First-principles data

Calculations on O-precovered Rh(211) (15.0 O per nm²) with adsorbed RhCl(CO) (surface cell area 1.07 nm²) with optB88-vdW//rev-vdW-DF2 (remark: the same calculation in rev-vdW-DF2 missed its lab check on clean surfaces; the surface itself rearranges; the layer rearranges into a higher form than its reference, and a lower one may exist; the search may have missed a lower arrangement of the layer) yield a formation energy (against Rh(s), CH4(g), H2O(g), HCl(g) and H2(g)) of 0.96 eV.

Calculations on BCl$_{2}$(NC$_{4}$H$_{8}$) → BCl$_{2}$ + NC$_{4}$H$_{8}$ (gas phase) (ligand: pyrrolidino) with PBE0-D3(BJ)//ωB97X-D3(BJ) (remark: not checked against measurements) yield a bond dissociation energy at 0 K of 5.21 eV.

Calculations on a Ga atom (neighbours O at 1.84, 1.85 and 1.87 Å; H at 1.64 Å; nearest metal Zn at 2.98 Å; 1.64 Å from the defect) at an O vacancy holding one H (charge +1; as H on metal; the missing O was bonded to 1 In, 1 Ga and 2 Zn; nearest metals Ga at 1.8 Å, Zn at 2.0 Å, In at 2.5 Å, Zn at 2.6 Å and Ga at 3.2 Å) in amorphous oxide with a metal composition of In:Ga:Zn = 1:1:4 with r2SCAN (remark: not checked against measurements; a learned potential made the glass; without the cell's charged background, about 0.2 eV higher per unit of positive charge; with the core hole its sign may differ) yield an initial-state Ga 1s binding-energy shift (relative to its element's mean in the defect-free film) of 0.61 eV and an initial-state Ga 1s binding-energy shift (relative to the same atom without the defect) of 0.52 eV.

Calculations on a free-standing (001) film of 6 cation layers cut from polar orthorhombic (Pca21) ZrO2 (polar axis c, 1×2 cell, with 2 × (OH⁻ added on the positive face and H⁺ added on the negative face), doped with 2 Gd for Zr and 1 O vacancy per 53 Å² cell, dopants in the middle layers) with r2SCAN+rVV10 (remark: not checked against measurements; the doped film is only metastable) yield a mean change on doping in the bond vectors of cation layer 1 (counted from the polarization's positive face) of 0.03 Å, a mean change on doping in the bond vectors of cation layer 2 (counted from the polarization's positive face) of 0.05 Å, a mean change on doping in the bond vectors of cation layer 3 (counted from the polarization's positive face) of 0.18 Å, a mean change on doping in the bond vectors of cation layer 4 (counted from the polarization's positive face) of 0.36 Å, a mean change on doping in the bond vectors of cation layer 5 (counted from the polarization's positive face) of 0.53 Å and a mean change on doping in the bond vectors of cation layer 6 (counted from the polarization's positive face) of 0.49 Å.

Calculations on N on O's site next to N on O's site in monoclinic HfO2 [P21/c] (on the O site with 3 Hf neighbours at a mean 2.08 Å and the O site with 3 Hf neighbours at a mean 2.08 Å, net spin 1 μB at charge +3 and 2 μB at charge +2, in a metastable form at charge +2) with HISS (remark: it has rearranged away from the named sites; the host also self-traps holes; such values missed their lab check) yield a vertical emission energy if radiative (hole capture at charge +2) of 1.21 eV and a vertical photoionization energy (hole release from charge +3) of 4.39 eV.

Calculations on a Si atom (in C5H16NSi, which has no bond to the surface; bonded to 3 C and N) of reacted SiMe3(NMe2) (turned into C5H16NSi (with H from the slab, with no bond to the surface)) on GaAs(100)-(2×2), ending in As dimers with one H each (at a coverage of 0.78/nm²) with PBEsol ΔSCF on r2SCAN+rVV10 geometries (remark: its lab check passed, but had no case like this; other products may be lower) yield a core-level Si 2p3/2 binding energy (from the vacuum level of the adsorbate-free surface, calibrated to one measured line) of 106.97 eV.

With HSE06-D3(BJ)//r2SCAN+rVV10, we obtain for the reaction GeH4(g) → GeH3* + H* (dissociative adsorption) at the two atoms of one dimer (bare Si and bare Si) on 3C-SiC(001)-2×1, otherwise covered with H (1.52 nm² surface cell) (remark: r2SCAN+rVV10 missed its lab check on barriers) an activation barrier (from the adsorbed state) of 0.18 eV, a transition-state energy (relative to the separated reactants) of -0.53 eV, a reverse barrier of 2.95 eV and an overall barrier (largest rise from any state to a later one) of 0.18 eV.

With HISS, we obtain for an As atom occupying an O lattice site in α-aluminium oxide [R$\bar{3}$c, #167] (total magnetic moment 1 μB for q = +2 and 0 μB for q = +1) (remark: one charge is never the lowest (negative U)) a mass-weighted displacement ΔQ between the charge states (+2/+1) of 2.35 amu^½ Å and a largest displacement of an atom between the charge states (+2/+1) of 0.19 Å.